Simulation summary

Al16Rh7Ti6 (Fm-3m), nickel replacing rhodium (site 1 of 2), 1 in 7; DFT-PBEsol; average DOS within approximately ±0.4 eV of the Fermi level 0.494 states/eV per atom
CuPd3Pt2 (P4/mmm), neutral platinum vacancy, 54-atom cell; hybrid DFT (HSE06); average DOS within approximately ±0.4 eV of the Fermi level 0.835 states/eV per atom
W2CaB6 (Immm), neutral nitrogen at an interstitial site, 27-atom cell; DFT-PBEsol; average DOS within approximately ±0.4 eV of the Fermi level 0.266 states/eV per atom
In4Cu3Ni5 (P3m1); BEEF-vdW; average DOS within approximately ±0.4 eV of the Fermi level 0.544 states/eV per atom
Ga4InAu3Ba2 (P-4m2), neutral gold vacancy (5-fold site), 30-atom cell; rev-vdW-DF2; average DOS within approximately ±0.4 eV of the Fermi level 0.511 states/eV per atom
TlPdY (P31m), neutral palladium-on-thallium antisite, 27-atom cell; TM; average DOS within approximately ±0.4 eV of the Fermi level 0.637 states/eV per atom
PtNbSi (Pnma), cobalt replacing platinum, 1 in 8; DFT (r2SCAN); average DOS within approximately ±0.4 eV of the Fermi level 0.525 states/eV per atom
Cu2Pt7Ca3 (C2/m), neutral calcium vacancy (16-fold site), 36-atom cell; hybrid DFT (HSE06); average DOS within approximately ±0.4 eV of the Fermi level 0.387 states/eV per atom